First-principles data

According to r2SCAN on r2SCAN+rVV10 geometries, a surface Ga atom (bonded to 3 N, and to F of the adsorbate; 0.1 Å below the adsorbate-free surface's top heavy atom; Ga-N 1.83 to 1.93 Å, Ga-adsorbate F 2.04 Å) beside intact adsorbed SiF4 on pristine GaN (10$\bar{1}$0) facet (adsorbed at a surface density of 1.01 × 10¹⁴ per cm²) (remark: partly dissociated, with a bond stretched by over 18%) has a net Bader charge of the gallium atom in the ground state of 1.66 e and a Bader atomic charge q(Ga) in the core-hole final state, hole charge counted of 1.98 e.